First-principles data

formula, symmetry, method, "electrons per atom (filled shells, Bi 6s)", "band centre from the Fermi level (filled shells, Bi 6s) [eV]", "electrons per atom (filled shells, Bi 6p)", "band centre from the Fermi level (filled shells, Bi 6p) [eV]"
Au₂Ga₂Bi, I4/mmm, DFT-r2SCAN, 1.9, -10.76, 3.1, -2.99